Crystal  Symmetry  Case  Functional  Remark  Result  experiment
Ag$_{2}$Se$_{3}$  Fdd2  -  MACE-MPA-0 (machine-learned potential)  -  lowest optical phonon at the zone centre (negative if imaginary) 16.84 cm⁻¹  -
Rb$_{2}$CdGeSe$_{4}$  I$\bar{4}$  sheared by +4.5% between the [100] and [001] axes  PBEsol  -  calculated band gap 1.45 eV  -
C22H24S4  P-1  -  SevenNet-l3i5+D3(BJ) (machine-learned potential)  -  energy of formation -0.08 eV/atom  -
In6Te2S  C2/m  -  mBEEF  -  density of states within about 0.2 eV of the Fermi level 0.300 states/eV per atom  -
LuGe  Cmcm  cell parameters taken from YGe  HSE06  -  transverse speed of sound in a polycrystal 2.276 km/s; elastic Debye temperature 264.8 K  -
Mn$_{2}$PtCu$_{8}$  C2/m  -  r2SCAN  not the ground state  volume 12.5 Å³/atom  -
As$_{4}$Se$_{5}$  P2$_{1}$/m  -  HSE06+D3  -  calculated smallest direct gap 2.294 eV  -
Ag$_{2}$MnSeO$_{6}$  R3  parallel spin alignment  r2SCAN  -  largest spin moment on one atom 2.756 μB  -
anti-ReO3 Cu$_{3}$N  -  -0.8% isotropic strain within the (110) plane  HSE06  -  calculated band gap 0.82 eV  unstrained Cu3N (anti-ReO3, Pm-3m): optical gap = 1.92 eV (UV-vis absorption)
VFe8  I4/mmm  +0.75% biaxial strain in the (001) plane  PBEsol  doubtful  density of states within about 0.2 eV of the Fermi level 0.695 states/eV per atom; spin polarisation near the Fermi level 21.77 %; largest spin moment on one atom 2.198 μB; energy relative to the unstrained cell 1.072 meV/atom; mean in-plane stress, positive in tension 2.197 GPa  -
CB$_{4}$Cl$_{6}$O  R3m  -  GW (G0W0 from HSE06)  -  calculated smallest direct gap 7.431 eV  -
RhGa2  P4/mmm  -  optB88-vdW  -  density of states within about 0.2 eV of the Fermi level 0.562 states/eV per atom; mean Fermi velocity 5.381 10⁵ m/s  -
GeCl$_{3}$F$_{3}$Si  C2/m  at 1 GPa  r2SCAN+D3(BJ)  -  hole mass (harmonic mean over directions) 1.530 m_e  -
Pd$_{5}$Au  P4/mmm  -  EAM (force field)  -  elastic constant C44 64.37 GPa; Poisson's ratio (Hill average) 0.391; longitudinal speed of sound in a polycrystal 4.287 km/s; transverse speed of sound in a polycrystal 1.813 km/s; elastic Debye temperature 246.9 K  -
Ge$_{6}$SSe$_{4}$Te  Cm  at 3 GPa  r2SCAN  -  calculated smallest direct gap 0.326 eV  -
C$_{8}$H$_{7}$BrO$_{2}$  P$\bar{1}$  -2% isotropic strain within the (001) plane  rVV10  -  energy relative to the unstrained cell 0.488 meV/atom; mean in-plane stress, positive in tension -0.417 GPa  -
MgIn$_{2}$HfO$_{6}$  R$\bar{3}$  -  HSE06  -  volume 12.4 Å³/atom  -
ZrHf$_{4}$Co  P4/mmm  -  PBEsol  -  energy of formation -0.12 eV/atom  -
MgNi$_{2}$Cl$_{6}$  C2/m  -  PBEsol+DMFT  -  largest lasting moment of a d shell in the paramagnet 1.874 μB; largest instantaneous moment of a d shell 1.907 μB  -
Pb$_{2}$LiCuS$_{2}$F$_{2}$  P$\bar{4}$m2  -1.2% isotropic strain within the (001) plane  PBE0-1/3  -  calculated band gap 3.28 eV  -
Ti$_{5}$MoFe$_{6}$  Immm  uniaxial [100] strain of +1.2%  EAM (force field)  -  volume 14.0 Å³/atom  -
Ga$_{2}$Bi$_{2}$Se$_{5}$  P$\bar{3}$m1  -  optB88-vdW  doubtful: it includes the strain energy of another functional's geometry  energy of formation -0.39 eV/atom  -
MgLaLuO$_{4}$  Aem2  at 6 GPa  PBEsol  -  calculated smallest direct gap 3.951 eV  -
Mg4InSe5  I4/mmm  -  MS0  doubtful: it includes the strain energy of another functional's geometry  energy of formation -1.12 eV/atom  -